First-principles data

beta-GaAlO₃ (C2/m, no. 12), (100) surface, 11.9 Å thick film
functional: LDA
ionization potential: 7.5 eV